DFT results

PBE gives a neutral P vacancy (V_P) (next to 6 In) in In₂AlP₃ [P-3m1] (24-atom supercell, referenced to the pure elements) a formation energy of -0.2 eV.

PBE gives a neutral O interstitial defect (Oᵢ) in ordered ZnS₀.₅Se₀.₅ [P3m1] (36-atom supercell, referenced to the pure elements) a formation energy of 0.1 eV.

PBEsol predicts that a neutral As vacancy (site 6 of 7) in GaAl6As7 [Cm] (42-atom cell, from the pure elements) (remark: doubtful: it includes the strain energy of another functional's geometry) has a formation energy of 4.1 eV.

PBE+D3(BJ) predicts that a neutral As self-interstitial (Asᵢ) in zinc blende gallium arsenide (32-atom supercell, As-rich conditions) (remark: doubtful: it includes the strain energy of another functional's geometry) has a formation energy of 3.4 eV.

vdW-DF-cx gives a neutral H interstitial in Sn2Si4C5Ge [P3m1] (36-atom cell, from the pure elements) (remark: doubtful: it includes the strain energy of another functional's geometry) a formation energy of 0.4 eV.

PBE gives a neutral O interstitial defect (Oᵢ) in MnS (manganese sulfide) [R-3m] (28-atom supercell, Mn-rich conditions) (remark: doubtful: it includes the strain energy of another functional's geometry) a formation energy of 0.7 eV.

PBE predicts that a neutral Nb self-interstitial (Nbᵢ) in TaNbS₂Te₂ [P-6m2] (24-atom supercell, referenced to the pure elements) (remark: doubtful: it includes the strain energy of another functional's geometry) has a formation energy of 0.0 eV.

PBE gives a neutral F vacancy (V_F) (10-fold site) in ordered Ca₀.₅Sr₀.₅F₂ [R-3m] (24-atom supercell, referenced to the pure elements) (remark: doubtful: it includes the strain energy of another functional's geometry) a formation energy of 6.5 eV.

AM05 predicts that a neutral Cu vacancy in MgCu4Sn [F-43m] (24-atom cell, from the pure elements) (remark: doubtful: it includes the strain energy of another functional's geometry) has a formation energy of 1.5 eV.

PW91 gives a neutral P vacancy in Al3GaP4 [P-43m] (32-atom cell, from the pure elements) (remark: doubtful: it includes the strain energy of another functional's geometry) a formation energy of 3.9 eV.

MACE-MPA-0 (machine-learned potential) predicts that a neutral Ag vacancy (V_Ag) (site 5 of 5) in Ag₄In [P-6m2] (40-atom supercell, In-rich conditions) has a formation energy of 0.8 eV.

rSCAN gives a neutral Ge vacancy (V_Ge) (site 3 of 3) in ordered Ge₀.₃₇₅Si₀.₆₂₅ [R3m] (32-atom supercell, Ge-rich conditions) (remark: doubtful: it includes the strain energy of another functional's geometry) a formation energy of 3.6 eV.

SevenNet-l3i5+D3(BJ) (machine-learned potential) gives a neutral F vacancy (V_F) (next to 1 Zn) in Rb₂CaZnF₆ [P4/mmm] (30-atom supercell, referenced to the pure elements) a formation energy of 4.9 eV.

PET-OMAD-S (machine-learned potential) gives a neutral Nb self-interstitial (Nbᵢ) in NbPt₂Si₃ [Pmc2₁] (24-atom supercell, referenced to the pure elements) a formation energy of 2.7 eV.

r2SCAN gives a neutral Hf-on-Ti antisite (Hf_Ti) in Ti₂HfCN₂ [I4/mmm] (30-atom supercell, referenced to the pure elements) a formation energy of -0.2 eV.

rev-vdW-DF2 gives a neutral Nb-on-W antisite in NbW2MoSe8 [P-6m2] (36-atom cell, from the pure elements) a formation energy of -0.9 eV.

PET-OMat-S (machine-learned potential) predicts that a neutral vacancy (V_Ge) (site 1 of 2) in R8 germanium [R-3] (32-atom supercell, referenced to the pure elements) has a formation energy of 1.4 eV.

r²SCAN+rVV10 gives a neutral Bi vacancy in BiSbO4 [Cmmm] (24-atom cell, from the pure elements) (remark: doubtful: it includes the strain energy of another functional's geometry) a formation energy of 6.0 eV.

LDA gives a neutral Te vacancy (V_Te) (site 1 of 3) in Mo₄S₂Se₃Te₃ [P3m1] (36-atom supercell, referenced to the pure elements) (remark: doubtful: it includes the strain energy of another functional's geometry) a formation energy of 2.3 eV.

PBEsol predicts that a neutral In-on-Ga antisite (In_Ga) (next to 4 P) in In₂Ga₄P₃Sb₃ [Pmm2] (24-atom supercell, referenced to the pure elements) has a formation energy of 0.2 eV.

PBE+D3(BJ) predicts that a neutral S-on-Se antisite (S_Se) (site 2 of 2) in ordered SnS₁.₂₅Se₀.₇₅ [Cm] (24-atom supercell, referenced to the pure elements) has a formation energy of -0.2 eV.

PBEsol gives a neutral Si vacancy in Ge3Si [P3m1] (36-atom cell, Ge-rich) (remark: doubtful) a formation energy of 2.3 eV.

PBE gives a neutral W self-interstitial (Wᵢ) in W (tungsten) [Im-3m] (32-atom supercell, referenced to the pure elements) (remark: doubtful: it includes the strain energy of another functional's geometry) a formation energy of 13.7 eV.

r2SCAN gives a neutral Hf-on-Mg antisite (Hf_Mg) (6-fold site) in Mg₄HfZrO₈ [C2/m] (28-atom supercell, referenced to the pure elements) (remark: doubtful) a formation energy of 1.7 eV.

PBEsol predicts that a neutral N vacancy (V_N) in Ge₂SiN₄ [I-42d] (28-atom supercell, referenced to the pure elements) has a formation energy of 3.4 eV.

PET-OMAD-S (machine-learned potential) predicts that a neutral Ti-on-S antisite (next to 3 Ti) in TiPtS4 [P-3m1] (24-atom cell, from the pure elements) (remark: doubtful: it includes the strain energy of another functional's geometry) has a formation energy of 2.7 eV.

PBEsol gives a neutral Al vacancy (V_Al) in Pt₃In₅Al [P3m1] (36-atom supercell, referenced to the pure elements) (remark: doubtful) a formation energy of 2.0 eV.

PBE gives a neutral Hf-on-Sb antisite (Hf_Sb) in SrHfSb₂Te₂ [P4mm] (24-atom supercell, referenced to the pure elements) a formation energy of 0.1 eV.

PBEsol gives a neutral Se vacancy (V_Se) (site 4 of 4) in Cd₃SSe₂ [P3m1] (36-atom supercell, referenced to the pure elements) a formation energy of 2.7 eV.

PBEsol gives a neutral O vacancy (V_O) (site 4 of 4) in PbSi₃O₈ [C2] (24-atom supercell, referenced to the pure elements) a formation energy of 2.5 eV.

PET-MAD-S 1.6 (machine-learned potential) gives a neutral H interstitial in Ga8Se7S [P1] (32-atom cell, from the pure elements) (remark: doubtful: it includes the strain energy of another functional's geometry) a formation energy of 1.2 eV.

LDA predicts that a neutral Te vacancy (V_Te) (next to 1 Cd and 3 Zn) in MgCdZnTe₃ [P3m1] (24-atom supercell, referenced to the pure elements) has a formation energy of 2.9 eV.